Simulation summary

According to r2SCAN, BiBaRbBr2 in P4/nmm has a lowest of the three principal plasma energies of 0.01 eV, a solar absorptivity of a planar surface of 51 %, a plasmonic FOM (−Re ε/Im ε) at 1064 nm of 6.24, an optical reflectance for 1064 nm light of 69 % and a polarised reflectance contrast ΔR at 1064 nm of 74 points.